Calculated properties

Nb1 Ta1 W2 (P2/m, #10), +2% (001) biaxial strain, out-of-plane dimension fixed by DFT (PBEsol) => DOS within ~0.2 eV of EF 0.735 states/eV per atom, total energy per atom referenced to zero strain 21.36 meV per atom, mean in-plane stress σ∥ (positive = tensile) 10.29 GPa
hcp hafnium metal by DFT (r2SCAN) => DOS within ~0.2 eV of EF 0.720 states/eV per atom
Mo2Ru2CN3 (P3m1), at 12 GPa by DFT (PBE) => DOS within ~0.2 eV of EF 0.827 states/eV per atom
L12 Pt₃Pb by DFT (PBEsol) => DOS within ~0.2 eV of EF 0.282 states/eV per atom, G_VRH 52.51 GPa, Young's modulus (Voigt–Reuss–Hill average) 145.2 GPa, elastic stiffness c11 257.5 GPa, elastic stiffness c12 180.2 GPa, elastic stiffness c44 64.51 GPa